DFT results

- monoclinic InBAsSb (#6): PET-MAD-S 1.6 (machine-learned potential) volume per atom 22.9 Å^3/atom
- orthorhombic AgCuSn₈ (#21): DFT (PBEsol) formation enthalpy -0.02 eV/atom